DFT results

| Formula | Symmetry | Method | Real part of the dielectric function at 633 nm | Imaginary relative permittivity (2nk) at 633 nm |
|---|---|---|---|---|
| ZnAg2Mg3 | Cmmm | DFT (r2SCAN) | -27 | 19 |
| AuRhTa6 | Pm-3 | DFT (r2SCAN) | -1.1 | 35 |
| Sc6Sb5As | C2/m | DFT (r2SCAN) | 8.1 | 16 |
| PdCr2Se4 | Fd-3m | DFT (r2SCAN) | 7.1 | 7.3 |
| AlMg5Ca6 | Immm | DFT (r2SCAN) | -6.0 | 12 |
| Zr5Sc4 | I4/mmm | DFT (r2SCAN) | -5.0 | 14 |
| PtRhY | Imma | DFT (r2SCAN) | -2.1 | 28 |
| La3Ge2Si2 | C2/m | DFT (r2SCAN) | 3.4 | 20 |
| Ga5RuLa | P4/mmm | DFT (r2SCAN) | 0.47 | 18 |
| Sr3Au8Al3 | C2/m | DFT (r2SCAN) | -10 | 14 |
| La2Rh4AgSb3 | P-4m2 | DFT (r2SCAN) | 3.8 | 15 |
| RuMgGe4 | I4/mcm | DFT (r2SCAN) | 11 | 25 |